K2ZnBr4 (space group P21) / r²SCAN, static, by perturbation theory / d_powder(ω = 0) 0.43 pm/V / static SHG coefficient d for parallel polarizations in the optimal direction 0.99 pm/V